Simulation summary

At the MS-B86bl level, tetragonal Al1 Co3 Ga2 (P4/mmm) shows a calculated band gap of 0.00 eV.
At the PBEsol level, orthorhombic F1 H1 La2 S2 (Pmmn) shows a volume of 18.2 Å³/atom.